Relaxed structures from a DFT study of interstitial Li at the threading edge (a-type) dislocation in SiC (P63mc)

They can include metastable forms and reference structures, such as a clean host or a free molecule. Learned potentials proposed many of the starting structures, and made any amorphous part.

The defect in the perfect supercell (C240LiSi240, charge +1), relaxed in r2SCAN:
481
Lattice="15.3883 -15.992 0 15.3883 15.992 0 0 0 10.0766" pbc="T T T"
Si 15.397 -15.979 0.003
Si 16.93 -13.321 0
Si 18.465 -10.66 -0.001
Si 24.611 -5.337 0.002
Si 4.623 -2.666 0
Si 7.697 -2.665 -0.001
Si 16.924 -2.666 -0.001
Si 19.998 -2.666 0
Si 23.067 -2.665 0.003
Si 26.11 -2.636 0.038
Si 3.082 0.002 0
Si 6.157 0 -0.001
Si 9.234 -0.001 -0.001
Si 12.311 -0.001 -0.001
Si 15.388 -0.001 -0.001
Si 18.464 0 -0.001
Si 21.539 0.002 0
Si 24.613 0.013 0.003
Si 27.699 0.012 0.002
Si 4.617 2.666 -0.001
Si 7.694 2.663 -0.001
Si 10.771 2.662 -0.001
Si 13.85 2.662 -0.001
Si 16.928 2.663 -0.001
Si 20.004 2.666 -0.001
Si 23.08 2.671 0
Si 6.153 5.329 -0.001
Si 9.23 5.325 0
Si 12.311 5.324 0
Si 15.391 5.325 0
Si 18.468 5.329 -0.001
Si 10.765 7.981 0.003
Si 13.857 7.981 0.003
Si 16.933 7.991 -0.001
Si 12.311 10.603 0.039
Si 15.399 10.655 0.002
Si 18.473 10.659 -0.001
Si 16.943 13.327 0.003
Si 13.9 13.356 0.038
C 13.851 -13.324 1.886
C 16.928 -13.325 1.888
C 12.311 -10.66 1.887
C 15.389 -10.66 1.887
C 18.466 -10.661 1.887
C 7.695 -7.995 1.887
C 10.772 -7.995 1.887
C 13.849 -7.995 1.887
C 16.927 -7.995 1.887
C 20.004 -7.996 1.887
C 6.157 -5.33 1.887
C 9.234 -5.33 1.887
C 12.311 -5.33 1.887
C 15.388 -5.33 1.887
C 18.465 -5.33 1.887
C 21.541 -5.331 1.886
C 24.621 -5.331 1.889
C 4.618 -2.665 1.888
C 7.695 -2.665 1.888
C 10.772 -2.665 1.887
C 13.849 -2.665 1.887
C 16.926 -2.665 1.888
C 20.003 -2.665 1.888
C 23.08 -2.666 1.89
C 26.156 -2.663 1.903
C 0.001 0.002 1.89
C 3.078 0 1.889
C 6.156 0 1.888
C 9.233 0 1.888
C 12.311 0 1.888
C 15.388 0 1.888
C 18.466 0 1.888
C 21.543 0 1.889
C 24.62 0.002 1.89
C 27.699 0 1.889
C 4.617 2.665 1.888
C 7.694 2.664 1.888
C 10.772 2.664 1.888
C 13.85 2.664 1.888
C 16.927 2.664 1.888
C 20.005 2.665 1.888
C 23.082 2.667 1.888
C 26.159 2.668 1.886
C 6.155 5.329 1.887
C 9.232 5.329 1.888
C 12.311 5.329 1.889
C 15.389 5.329 1.888
C 18.467 5.329 1.887
C 21.544 5.331 1.887
C 24.621 5.332 1.887
C 7.693 7.993 1.886
C 10.77 7.993 1.89
C 13.851 7.993 1.89
C 16.928 7.993 1.886
C 20.006 7.995 1.887
C 12.311 10.656 1.903
C 15.389 10.661 1.889
C 18.468 10.661 1.886
C 13.854 13.329 1.903
C 16.93 13.326 1.89
Si 15.39 -14.209 2.52
Si 13.85 -11.544 2.518
Si 16.927 -11.547 2.519
Si 9.234 -8.882 2.518
Si 12.311 -8.881 2.518
Si 15.388 -8.882 2.518
Si 18.464 -8.884 2.518
Si 21.54 -8.887 2.518
Si 7.697 -6.219 2.518
Si 10.773 -6.218 2.518
Si 13.849 -6.218 2.518
Si 16.925 -6.219 2.518
Si 20 -6.221 2.518
Si 23.074 -6.224 2.514
Si 6.159 -3.554 2.519
Si 9.235 -3.554 2.519
Si 12.311 -3.553 2.519
Si 15.387 -3.553 2.519
Si 18.462 -3.554 2.519
Si 21.537 -3.555 2.52
Si 24.61 -3.556 2.525
Si 1.543 -0.886 2.521
Si 4.619 -0.888 2.519
Si 7.696 -0.889 2.519
Si 10.772 -0.889 2.519
Si 13.849 -0.889 2.519
Si 16.926 -0.889 2.519
Si 20.002 -0.888 2.519
Si 23.078 -0.886 2.521
Si 26.156 -0.878 2.525
Si 29.242 -0.878 2.525
Si 3.079 1.778 2.519
Si 6.156 1.776 2.519
Si 9.233 1.775 2.519
Si 12.311 1.775 2.519
Si 15.388 1.775 2.519
Si 18.466 1.776 2.519
Si 21.542 1.779 2.519
Si 24.619 1.783 2.52
Si 27.699 1.787 2.514
Si 4.615 4.442 2.519
Si 7.693 4.439 2.519
Si 10.771 4.439 2.52
Si 13.85 4.439 2.52
Si 16.929 4.439 2.519
Si 20.006 4.442 2.519
Si 23.082 4.445 2.519
Si 26.16 4.448 2.518
Si 9.229 7.102 2.52
Si 12.311 7.101 2.521
Si 15.392 7.102 2.52
Si 18.47 7.104 2.518
Si 21.546 7.108 2.518
Si 10.765 9.764 2.525
Si 13.857 9.764 2.525
Si 16.936 9.768 2.514
Si 20.01 9.771 2.518
Si 12.311 12.438 2.522
Si 15.399 12.436 2.525
Si 18.473 12.437 2.52
C 15.388 -14.214 4.414
C 13.85 -11.547 4.412
C 16.927 -11.549 4.413
C 9.233 -8.883 4.413
C 12.311 -8.883 4.413
C 15.388 -8.883 4.413
C 18.465 -8.885 4.413
C 21.541 -8.887 4.412
C 7.696 -6.219 4.413
C 10.772 -6.218 4.413
C 13.849 -6.218 4.413
C 16.926 -6.219 4.413
C 20.002 -6.22 4.412
C 23.074 -6.224 4.407
C 6.156 -3.554 4.413
C 9.233 -3.553 4.413
C 12.311 -3.553 4.413
C 15.388 -3.553 4.413
C 18.465 -3.554 4.413
C 21.542 -3.555 4.414
C 24.619 -3.556 4.418
C 1.539 -0.889 4.415
C 4.617 -0.889 4.414
C 7.694 -0.889 4.413
C 10.772 -0.888 4.413
C 13.849 -0.888 4.413
C 16.927 -0.888 4.413
C 20.005 -0.889 4.414
C 23.082 -0.889 4.415
C 26.16 -0.886 4.418
C 29.238 -0.886 4.418
C 3.077 1.777 4.414
C 6.155 1.776 4.414
C 9.233 1.777 4.414
C 12.311 1.777 4.414
C 15.388 1.777 4.414
C 18.466 1.776 4.414
C 21.544 1.777 4.414
C 24.621 1.778 4.414
C 27.699 1.786 4.407
C 4.615 4.441 4.413
C 7.693 4.441 4.414
C 10.772 4.442 4.414
C 13.85 4.442 4.414
C 16.928 4.441 4.414
C 20.006 4.441 4.413
C 23.083 4.443 4.413
C 26.16 4.445 4.412
C 9.232 7.106 4.414
C 12.311 7.107 4.415
C 15.39 7.106 4.414
C 18.469 7.105 4.412
C 21.545 7.107 4.413
C 10.769 9.771 4.418
C 13.852 9.771 4.418
C 16.935 9.768 4.407
C 20.008 9.772 4.412
C 12.311 12.438 4.415
C 15.39 12.436 4.418
C 18.468 12.437 4.414
Si 13.852 -13.319 5.035
Si 16.929 -13.324 5.037
Si 12.311 -10.657 5.036
Si 15.389 -10.658 5.037
Si 18.466 -10.661 5.037
Si 7.695 -7.995 5.037
Si 10.772 -7.994 5.037
Si 13.849 -7.994 5.037
Si 16.926 -7.995 5.037
Si 20.002 -7.997 5.037
Si 6.159 -5.331 5.037
Si 9.235 -5.33 5.037
Si 12.311 -5.329 5.037
Si 15.387 -5.33 5.037
Si 18.462 -5.331 5.037
Si 21.536 -5.332 5.035
Si 24.606 -5.34 5.019
Si 4.621 -2.665 5.037
Si 7.696 -2.665 5.037
Si 10.773 -2.665 5.037
Si 13.849 -2.665 5.037
Si 16.925 -2.665 5.037
Si 20 -2.665 5.037
Si 23.076 -2.664 5.038
Si 26.158 -2.665 5.033
Si 0.005 0.005 5.038
Si 3.081 0.001 5.038
Si 6.157 0 5.037
Si 9.234 -0.001 5.037
Si 12.311 -0.001 5.037
Si 15.387 -0.001 5.037
Si 18.464 0 5.037
Si 21.54 0.002 5.038
Si 24.616 0.005 5.038
Si 27.699 0.018 5.019
Si 4.617 2.665 5.037
Si 7.694 2.664 5.037
Si 10.772 2.663 5.037
Si 13.849 2.663 5.037
Si 16.927 2.664 5.037
Si 20.004 2.665 5.037
Si 23.08 2.668 5.037
Si 26.158 2.673 5.035
Si 6.154 5.328 5.037
Si 9.232 5.326 5.037
Si 12.311 5.326 5.038
Si 15.39 5.326 5.037
Si 18.468 5.328 5.037
Si 21.544 5.331 5.037
Si 24.62 5.334 5.037
Si 7.689 7.99 5.035
Si 10.77 7.989 5.038
Si 13.851 7.989 5.038
Si 16.932 7.99 5.035
Si 20.008 7.995 5.037
Si 12.311 10.659 5.033
Si 15.404 10.652 5.019
Si 18.474 10.66 5.035
Si 13.851 13.327 5.033
Si 16.934 13.328 5.038
C 13.852 -13.318 6.924
C 16.927 -13.325 6.926
C 12.311 -10.658 6.925
C 15.389 -10.658 6.925
C 18.465 -10.661 6.926
C 7.695 -7.995 6.925
C 10.772 -7.994 6.925
C 13.849 -7.995 6.925
C 16.926 -7.995 6.925
C 20.002 -7.997 6.925
C 24.582 -5.354 6.908
C 6.159 -5.331 6.925
C 9.234 -5.33 6.926
C 12.311 -5.33 6.925
C 15.387 -5.33 6.925
C 18.462 -5.331 6.925
C 21.535 -5.333 6.924
C 4.618 -2.666 6.926
C 7.695 -2.665 6.926
C 10.772 -2.665 6.926
C 13.849 -2.665 6.926
C 16.926 -2.665 6.926
C 20.003 -2.666 6.926
C 23.081 -2.666 6.928
C 26.166 -2.669 6.936
C 0 0.001 6.928
C 3.078 0 6.927
C 6.156 0 6.926
C 9.233 0 6.926
C 12.311 0 6.926
C 15.388 0 6.926
C 18.466 0 6.926
C 21.543 0 6.927
C 24.621 0.001 6.928
C 27.699 0.046 6.908
C 4.616 2.664 6.926
C 7.694 2.664 6.926
C 10.772 2.665 6.926
C 13.85 2.665 6.926
C 16.928 2.664 6.926
C 20.005 2.665 6.926
C 23.082 2.666 6.926
C 26.158 2.674 6.924
C 6.153 5.328 6.926
C 9.232 5.329 6.926
C 12.311 5.329 6.927
C 15.389 5.329 6.926
C 18.468 5.328 6.926
C 21.544 5.331 6.926
C 24.621 5.334 6.925
C 7.687 7.989 6.925
C 10.77 7.995 6.928
C 13.851 7.995 6.928
C 16.934 7.989 6.925
C 20.008 7.995 6.925
C 15.428 10.638 6.908
C 12.311 10.667 6.936
C 18.475 10.659 6.925
C 13.844 13.323 6.936
C 16.928 13.326 6.928
Si 26.083 -4.487 7.502
Si 27.699 -1.688 7.502
Si 13.927 11.505 7.502
Si 12.311 -12.43 7.557
Si 15.392 -12.431 7.557
Si 18.468 -12.437 7.557
Si 10.771 -9.769 7.557
Si 13.85 -9.769 7.557
Si 16.927 -9.77 7.557
Si 20.003 -9.774 7.557
Si 9.234 -7.106 7.557
Si 12.311 -7.106 7.557
Si 15.387 -7.106 7.557
Si 18.463 -7.107 7.557
Si 21.537 -7.111 7.557
Si 4.625 -4.442 7.557
Si 7.698 -4.442 7.557
Si 10.773 -4.442 7.557
Si 13.849 -4.441 7.557
Si 16.924 -4.442 7.557
Si 19.996 -4.442 7.557
Si 23.059 -4.442 7.557
Si 3.084 -1.775 7.558
Si 6.159 -1.776 7.557
Si 9.234 -1.777 7.557
Si 12.311 -1.777 7.557
Si 15.387 -1.777 7.557
Si 18.462 -1.776 7.557
Si 21.537 -1.775 7.558
Si 24.612 -1.772 7.56
Si 1.544 0.893 7.558
Si 4.619 0.889 7.558
Si 7.695 0.887 7.557
Si 10.772 0.887 7.557
Si 13.849 0.887 7.557
Si 16.926 0.887 7.557
Si 20.002 0.889 7.558
Si 23.077 0.893 7.558
Si 26.148 0.909 7.557
Si 29.25 0.909 7.557
Si 12.311 3.55 7.558
Si 6.155 3.551 7.557
Si 9.233 3.55 7.557
Si 15.389 3.55 7.557
Si 18.466 3.551 7.557
Si 21.542 3.555 7.557
Si 24.617 3.561 7.556
Si 7.69 6.212 7.557
Si 10.771 6.212 7.558
Si 13.851 6.212 7.558
Si 16.931 6.212 7.557
Si 20.006 6.218 7.557
Si 23.082 6.222 7.557
Si 9.221 8.863 7.557
Si 12.311 8.874 7.56
Si 15.4 8.863 7.557
Si 18.473 8.881 7.557
Si 21.547 8.885 7.557
Si 16.951 11.55 7.557
Si 15.397 14.22 7.56
Li 12.311 12.438 8.668
C 26.158 -4.444 9.447
C 27.699 -1.774 9.446
C 13.852 11.548 9.447
C 12.311 -12.437 9.451
C 15.389 -12.437 9.451
C 18.467 -12.437 9.452
C 10.772 -9.772 9.451
C 13.85 -9.772 9.451
C 16.927 -9.772 9.451
C 20.005 -9.773 9.451
C 9.233 -7.107 9.451
C 12.311 -7.107 9.451
C 15.388 -7.107 9.451
C 18.465 -7.107 9.451
C 21.543 -7.108 9.451
C 4.618 -4.442 9.451
C 7.695 -4.442 9.451
C 10.772 -4.442 9.451
C 13.849 -4.442 9.451
C 16.926 -4.442 9.451
C 20.003 -4.442 9.451
C 23.082 -4.442 9.451
C 3.083 -1.776 9.453
C 6.157 -1.777 9.452
C 9.234 -1.777 9.452
C 12.311 -1.777 9.451
C 15.388 -1.777 9.452
C 18.464 -1.777 9.452
C 21.538 -1.776 9.452
C 24.605 -1.767 9.455
C 1.542 0.892 9.452
C 4.618 0.889 9.452
C 7.694 0.888 9.452
C 10.772 0.888 9.452
C 13.849 0.888 9.452
C 16.927 0.888 9.452
C 20.004 0.889 9.452
C 23.079 0.892 9.452
C 26.16 0.889 9.451
C 29.238 0.889 9.451
C 6.155 3.553 9.452
C 9.232 3.551 9.452
C 12.311 3.552 9.452
C 15.389 3.551 9.452
C 18.466 3.553 9.452
C 21.543 3.555 9.452
C 24.62 3.555 9.451
C 7.694 6.217 9.451
C 10.77 6.213 9.453
C 13.851 6.213 9.453
C 16.928 6.217 9.451
C 20.005 6.219 9.451
C 23.082 6.22 9.451
C 9.233 8.883 9.451
C 12.311 8.865 9.455
C 15.388 8.883 9.451
C 18.467 8.884 9.451
C 21.544 8.885 9.451
C 16.928 11.55 9.451
C 15.405 14.224 9.455
Si 13.85 -13.319 10.075
Si 12.311 -10.657 10.075
Si 15.388 -10.658 10.075
Si 7.696 -7.995 10.075
Si 10.772 -7.994 10.075
Si 13.849 -7.994 10.075
Si 16.925 -7.995 10.075
Si 20.001 -7.997 10.075
Si 6.159 -5.331 10.075
Si 9.235 -5.33 10.075
Si 12.311 -5.33 10.075
Si 15.387 -5.33 10.075
Si 18.462 -5.331 10.075
Si 21.537 -5.333 10.075
Si 10.773 -2.665 10.075
Si 13.849 -2.665 10.075
Si 26.159 2.673 10.075
Si 21.544 5.332 10.075
Si 24.621 5.334 10.075
Si 7.688 7.991 10.075
Si 20.008 7.995 10.075

The defect in the perfect supercell (C240LiSi240, net moment 0.9 μB), relaxed in r2SCAN:
481
Lattice="15.3883 -15.992 0 15.3883 15.992 0 0 0 10.0766" pbc="T T T"
Si 7.693 -7.993 0
Si 10.77 -7.989 -0.001
Si 6.157 -5.33 -0.001
Si 9.233 -5.327 -0.001
Si 21.544 -5.33 -0.001
Si 24.619 -5.335 0
Si 16.927 -2.664 -0.001
Si 20.004 -2.665 -0.001
Si 23.079 -2.667 -0.001
Si 26.151 -2.678 0
Si 15.388 0 -0.001
Si 18.465 0.001 -0.001
Si 21.539 0.001 0
Si 24.606 -0.001 0
Si 10.773 2.665 -0.001
Si 13.85 2.664 -0.001
Si 16.927 2.665 0
Si 20.003 2.666 0
Si 23.078 2.668 0.001
Si 26.153 2.672 -0.001
Si 9.235 5.33 -0.001
Si 12.312 5.329 -0.001
Si 15.389 5.329 0
Si 18.466 5.33 0
Si 21.542 5.333 0
Si 24.618 5.338 0
Si 7.695 7.995 -0.001
Si 10.772 7.993 0
Si 13.851 7.992 0
Si 16.929 7.993 0
Si 20.006 7.995 0
Si 12.311 10.656 0.001
Si 15.392 10.655 0.001
Si 18.471 10.657 0
Si 13.852 13.316 -0.001
Si 16.94 13.313 -0.001
Li 29.238 0.889 1.26
C 13.85 -13.321 1.889
C 16.946 -13.315 1.888
C 12.308 -10.658 1.887
C 15.389 -10.659 1.886
C 18.47 -10.656 1.887
C 7.693 -7.993 1.888
C 10.77 -7.992 1.887
C 13.849 -7.993 1.886
C 16.928 -7.994 1.887
C 20.006 -7.994 1.887
C 6.155 -5.33 1.887
C 9.232 -5.329 1.887
C 12.31 -5.328 1.887
C 15.388 -5.329 1.887
C 18.466 -5.33 1.887
C 21.544 -5.33 1.887
C 24.622 -5.332 1.888
C 4.618 -2.666 1.886
C 7.694 -2.665 1.887
C 10.772 -2.664 1.887
C 13.849 -2.664 1.887
C 16.927 -2.665 1.887
C 20.005 -2.665 1.888
C 23.083 -2.665 1.887
C 26.162 -2.667 1.888
C 0.004 -0.003 1.889
C 3.079 0.001 1.886
C 6.156 0 1.887
C 9.233 0 1.887
C 12.311 0 1.887
C 15.388 0 1.887
C 18.466 0 1.888
C 21.543 0.001 1.888
C 24.621 0.002 1.888
C 27.697 -0.001 1.891
C 4.623 2.667 1.887
C 7.696 2.665 1.887
C 10.773 2.665 1.887
C 13.85 2.665 1.888
C 16.927 2.665 1.888
C 20.003 2.666 1.888
C 23.076 2.668 1.888
C 26.141 2.679 1.889
C 6.157 5.331 1.887
C 9.234 5.33 1.887
C 12.311 5.329 1.888
C 15.389 5.329 1.888
C 18.466 5.33 1.888
C 21.542 5.332 1.888
C 24.617 5.338 1.888
C 7.695 7.996 1.887
C 10.772 7.993 1.888
C 13.851 7.992 1.888
C 16.929 7.992 1.888
C 20.005 7.996 1.888
C 12.31 10.654 1.889
C 15.392 10.653 1.888
C 18.467 10.659 1.888
C 13.852 13.304 1.889
C 16.928 13.323 1.887
Si 13.848 -11.536 2.519
Si 16.935 -11.536 2.52
Si 9.229 -8.877 2.518
Si 12.308 -8.876 2.517
Si 15.388 -8.877 2.516
Si 18.468 -8.879 2.517
Si 21.544 -8.883 2.517
Si 7.694 -6.217 2.518
Si 10.771 -6.215 2.518
Si 13.848 -6.215 2.517
Si 16.927 -6.216 2.518
Si 20.005 -6.218 2.518
Si 23.081 -6.221 2.518
Si 6.157 -3.555 2.517
Si 9.233 -3.552 2.517
Si 12.31 -3.552 2.517
Si 15.387 -3.552 2.517
Si 18.465 -3.553 2.518
Si 21.542 -3.554 2.518
Si 24.618 -3.557 2.518
Si 1.55 -0.898 2.52
Si 4.621 -0.892 2.517
Si 7.696 -0.889 2.518
Si 10.772 -0.888 2.518
Si 13.849 -0.888 2.518
Si 16.926 -0.888 2.518
Si 20.003 -0.889 2.518
Si 23.078 -0.891 2.519
Si 26.149 -0.896 2.521
Si 3.093 1.778 2.518
Si 6.16 1.777 2.517
Si 9.235 1.777 2.517
Si 12.311 1.777 2.518
Si 15.388 1.777 2.518
Si 18.464 1.777 2.518
Si 21.538 1.778 2.518
Si 24.605 1.78 2.52
Si 4.62 4.444 2.518
Si 7.695 4.441 2.518
Si 10.772 4.44 2.518
Si 13.85 4.44 2.518
Si 16.927 4.441 2.518
Si 20.003 4.442 2.519
Si 23.078 4.446 2.519
Si 26.15 4.457 2.521
Si 9.233 7.106 2.518
Si 12.311 7.104 2.518
Si 15.389 7.104 2.518
Si 18.467 7.105 2.518
Si 21.543 7.109 2.518
Si 10.77 9.766 2.519
Si 13.851 9.765 2.519
Si 16.931 9.766 2.519
Si 20.006 9.771 2.518
Si 12.305 12.423 2.52
Si 15.396 12.422 2.52
Si 18.471 12.434 2.517
Si 15.448 -14.179 2.565
Si 29.238 -0.961 2.568
Si 27.638 1.814 2.566
C 15.39 -14.214 4.433
C 13.846 -11.551 4.412
C 16.926 -11.549 4.413
C 9.23 -8.883 4.413
C 12.308 -8.883 4.411
C 15.386 -8.883 4.411
C 18.464 -8.884 4.412
C 21.542 -8.885 4.412
C 7.692 -6.219 4.413
C 10.77 -6.218 4.412
C 13.847 -6.218 4.412
C 16.925 -6.219 4.412
C 20.003 -6.22 4.413
C 23.08 -6.221 4.413
C 6.154 -3.555 4.412
C 9.231 -3.554 4.412
C 12.309 -3.554 4.412
C 15.386 -3.554 4.412
C 18.464 -3.554 4.413
C 21.541 -3.555 4.413
C 24.617 -3.557 4.412
C 1.536 -0.891 4.412
C 4.616 -0.891 4.411
C 7.693 -0.89 4.412
C 10.771 -0.889 4.412
C 13.848 -0.889 4.413
C 16.925 -0.889 4.413
C 20.002 -0.89 4.413
C 23.078 -0.891 4.413
C 26.156 -0.891 4.413
C 29.234 -0.899 4.435
C 3.077 1.776 4.413
C 6.155 1.775 4.412
C 9.232 1.776 4.412
C 12.309 1.776 4.413
C 15.387 1.776 4.413
C 18.464 1.775 4.413
C 21.54 1.776 4.414
C 24.615 1.776 4.414
C 27.688 1.778 4.434
C 4.615 4.442 4.413
C 7.693 4.441 4.413
C 10.77 4.44 4.413
C 13.848 4.44 4.413
C 16.926 4.44 4.413
C 20.003 4.441 4.414
C 23.079 4.442 4.414
C 26.155 4.444 4.415
C 9.231 7.105 4.413
C 12.309 7.105 4.413
C 15.387 7.105 4.413
C 18.465 7.105 4.413
C 21.542 7.107 4.413
C 10.769 9.769 4.414
C 13.848 9.769 4.414
C 16.926 9.769 4.414
C 20.004 9.771 4.413
C 12.307 12.432 4.414
C 15.387 12.432 4.414
C 18.465 12.435 4.412
Si 13.846 -13.32 5.044
Si 16.938 -13.32 5.045
Si 12.305 -10.656 5.035
Si 15.388 -10.656 5.035
Si 18.468 -10.658 5.037
Si 7.691 -7.995 5.037
Si 10.768 -7.993 5.036
Si 13.847 -7.993 5.036
Si 16.926 -7.994 5.036
Si 20.004 -7.995 5.036
Si 6.154 -5.332 5.037
Si 9.231 -5.33 5.036
Si 12.309 -5.329 5.036
Si 15.387 -5.329 5.036
Si 18.464 -5.33 5.036
Si 21.542 -5.332 5.037
Si 24.618 -5.335 5.037
Si 4.617 -2.668 5.036
Si 7.694 -2.666 5.036
Si 10.771 -2.665 5.036
Si 13.848 -2.665 5.036
Si 16.925 -2.665 5.037
Si 20.002 -2.666 5.037
Si 23.078 -2.668 5.037
Si 26.154 -2.673 5.036
Si 0.004 -0.007 5.044
Si 3.082 -0.003 5.035
Si 6.157 -0.001 5.036
Si 9.233 -0.001 5.036
Si 12.31 -0.001 5.037
Si 15.386 -0.001 5.037
Si 18.463 -0.001 5.037
Si 21.538 -0.001 5.037
Si 24.612 -0.002 5.036
Si 27.689 -0.006 5.045
Si 4.62 2.666 5.037
Si 7.695 2.664 5.036
Si 10.771 2.664 5.037
Si 13.848 2.664 5.037
Si 16.925 2.664 5.037
Si 20 2.665 5.037
Si 23.074 2.667 5.038
Si 26.143 2.673 5.046
Si 6.156 5.33 5.036
Si 9.232 5.329 5.037
Si 12.31 5.328 5.037
Si 15.387 5.328 5.037
Si 18.464 5.329 5.037
Si 21.539 5.331 5.037
Si 24.614 5.335 5.038
Si 7.693 7.994 5.037
Si 10.77 7.991 5.037
Si 13.848 7.991 5.037
Si 16.926 7.991 5.037
Si 20.003 7.994 5.037
Si 12.308 10.652 5.038
Si 15.388 10.652 5.038
Si 18.466 10.657 5.037
Si 13.847 13.308 5.046
Si 16.929 13.319 5.035
C 13.849 -13.324 6.932
C 16.932 -13.324 6.928
C 12.309 -10.656 6.923
C 15.389 -10.657 6.922
C 18.467 -10.66 6.925
C 7.693 -7.995 6.926
C 10.771 -7.993 6.925
C 13.849 -7.994 6.924
C 16.927 -7.994 6.924
C 20.005 -7.995 6.925
C 6.155 -5.331 6.925
C 9.232 -5.33 6.925
C 12.31 -5.329 6.925
C 15.388 -5.329 6.925
C 18.466 -5.33 6.925
C 21.543 -5.331 6.925
C 24.621 -5.333 6.926
C 4.617 -2.667 6.925
C 7.694 -2.666 6.925
C 10.771 -2.665 6.925
C 13.849 -2.665 6.925
C 16.927 -2.665 6.925
C 20.004 -2.665 6.926
C 23.081 -2.666 6.926
C 26.158 -2.669 6.924
C 0.002 -0.002 6.932
C 3.081 -0.002 6.922
C 6.157 -0.001 6.924
C 9.233 0 6.925
C 12.311 0 6.925
C 15.388 0 6.925
C 18.465 0 6.926
C 21.542 0 6.926
C 24.618 -0.001 6.924
C 27.697 -0.002 6.933
C 4.618 2.666 6.925
C 7.695 2.665 6.925
C 10.772 2.664 6.925
C 13.849 2.664 6.926
C 16.927 2.664 6.926
C 20.003 2.665 6.926
C 23.08 2.666 6.927
C 26.154 2.669 6.93
C 6.156 5.331 6.925
C 9.233 5.33 6.925
C 12.311 5.329 6.926
C 15.388 5.329 6.926
C 18.466 5.329 6.926
C 21.542 5.331 6.926
C 24.619 5.333 6.927
C 7.694 7.995 6.925
C 10.771 7.994 6.926
C 13.85 7.993 6.926
C 16.927 7.994 6.926
C 20.005 7.995 6.926
C 12.31 10.658 6.927
C 15.389 10.657 6.927
C 18.467 10.659 6.925
C 13.85 13.319 6.93
C 16.93 13.323 6.923
Si 12.302 -12.428 7.549
Si 15.396 -12.428 7.548
Si 27.696 -1.788 7.55
Si 1.551 0.89 7.548
Si 26.149 0.891 7.549
Si 29.238 0.889 7.549
Si 15.393 14.203 7.549
Si 18.474 -12.434 7.558
Si 10.768 -9.767 7.556
Si 13.849 -9.767 7.555
Si 16.93 -9.767 7.555
Si 20.008 -9.771 7.557
Si 9.231 -7.105 7.557
Si 12.309 -7.104 7.556
Si 15.388 -7.104 7.556
Si 18.467 -7.105 7.556
Si 21.544 -7.107 7.557
Si 4.618 -4.444 7.557
Si 7.694 -4.442 7.557
Si 10.771 -4.441 7.557
Si 13.849 -4.441 7.557
Si 16.927 -4.441 7.557
Si 20.005 -4.442 7.557
Si 23.081 -4.444 7.557
Si 26.159 -4.449 7.557
Si 3.082 -1.78 7.555
Si 6.157 -1.778 7.556
Si 9.234 -1.777 7.557
Si 12.31 -1.776 7.557
Si 15.388 -1.776 7.557
Si 18.465 -1.777 7.557
Si 21.541 -1.777 7.557
Si 24.618 -1.779 7.556
Si 4.622 0.889 7.555
Si 7.697 0.888 7.556
Si 10.773 0.888 7.557
Si 13.849 0.888 7.557
Si 16.926 0.888 7.557
Si 20.002 0.889 7.558
Si 23.077 0.889 7.557
Si 6.159 3.555 7.557
Si 9.234 3.553 7.557
Si 12.311 3.552 7.557
Si 15.388 3.552 7.558
Si 18.464 3.553 7.558
Si 21.539 3.555 7.558
Si 24.613 3.559 7.56
Si 7.696 6.218 7.557
Si 10.772 6.216 7.557
Si 13.85 6.216 7.558
Si 16.927 6.216 7.558
Si 20.003 6.219 7.558
Si 23.079 6.222 7.558
Si 9.233 8.882 7.557
Si 12.311 8.879 7.558
Si 15.389 8.879 7.558
Si 18.466 8.881 7.558
Si 21.543 8.885 7.558
Si 13.85 11.539 7.56
Si 16.93 11.543 7.557
C 12.299 -12.421 9.444
C 15.403 -12.421 9.442
C 13.85 -9.768 9.45
C 16.932 -9.767 9.45
C 27.696 -1.794 9.445
C 1.56 0.894 9.442
C 4.624 0.89 9.45
C 26.143 0.894 9.444
C 29.24 0.89 9.448
C 15.396 14.198 9.444
C 18.47 -12.435 9.452
C 10.768 -9.766 9.451
C 20.008 -9.771 9.45
C 9.232 -7.104 9.451
C 12.31 -7.104 9.451
C 15.389 -7.105 9.45
C 18.468 -7.105 9.451
C 21.545 -7.107 9.451
C 4.618 -4.443 9.451
C 7.694 -4.441 9.451
C 10.772 -4.441 9.451
C 13.85 -4.441 9.451
C 16.928 -4.441 9.451
C 20.006 -4.441 9.451
C 23.084 -4.443 9.451
C 26.16 -4.448 9.451
C 3.081 -1.777 9.45
C 6.157 -1.776 9.45
C 9.234 -1.776 9.451
C 12.311 -1.776 9.451
C 15.389 -1.776 9.451
C 18.466 -1.776 9.451
C 21.544 -1.776 9.452
C 24.622 -1.777 9.452
C 7.697 0.889 9.45
C 10.773 0.889 9.451
C 13.85 0.888 9.451
C 16.927 0.888 9.451
C 20.004 0.889 9.452
C 23.078 0.891 9.452
C 6.158 3.555 9.451
C 9.235 3.554 9.451
C 12.312 3.553 9.451
C 15.389 3.553 9.452
C 18.466 3.554 9.452
C 21.543 3.556 9.452
C 24.619 3.558 9.454
C 7.696 6.219 9.451
C 10.773 6.218 9.451
C 13.85 6.217 9.452
C 16.928 6.218 9.452
C 20.005 6.219 9.452
C 23.081 6.222 9.452
C 9.234 8.883 9.452
C 12.312 8.882 9.452
C 15.39 8.882 9.452
C 18.467 8.883 9.452
C 21.543 8.886 9.451
C 13.852 11.546 9.454
C 16.931 11.544 9.451
Si 13.851 -13.255 10.027
Si 0.062 -0.033 10.026
Si 27.64 -0.033 10.027
Si 16.936 -13.321 10.074
Si 18.47 -10.655 10.075
Si 12.305 -10.642 10.075
Si 15.394 -10.643 10.074
Si 13.85 -7.989 10.075
Si 16.93 -7.989 10.075
Si 20.006 -7.994 10.075
Si 12.311 -5.327 10.075
Si 15.389 -5.327 10.075
Si 18.467 -5.328 10.075
Si 4.622 -2.668 10.075
Si 7.696 -2.665 10.075
Si 10.773 -2.664 10.075
Si 13.85 -2.664 10.075
Si 3.095 -0.002 10.075
Si 6.162 0 10.075
Si 9.235 0 10.075
Si 12.312 0 10.075
Si 4.623 2.667 10.075
Si 7.697 2.665 10.075
Si 6.158 5.332 10.075
